formula, system, functional, remark, Zr 3d5/2 BE shift from the substrate signal [eV], initial-state contribution to the Zr 3d5/2 core-level shift relative to the substrate peak [eV], final-state component of the Zr 3d5/2 CLS (referenced to the substrate line) [eV]
hydroxyl-covered monoclinic ZrO2(-111) with a bridging OH density of 4.5 × 10¹⁴ cm⁻², "surface Zr atom (bonded to 6 O, and to N of the adsorbate; 1.2 Å below the adsorbate-free surface's top heavy atom) beside the adsorbed product of the step O-Hf(C5H5)(NMe2)2* + H2O → O-Hf(C5H5)(NMe2)(OH)* + HNMe2 (earlier: HfCp(NMe2)3 binds at O-H and loses NMe2 as HNMe2), coverage 0.75 per nm²", r2SCAN ΔSCF on r2SCAN+rVV10 geometries, "its lab check passed, but had no case like this; the product may have lower forms; less sure for a transition metal in a compound", 0.18, 0.21, -0.03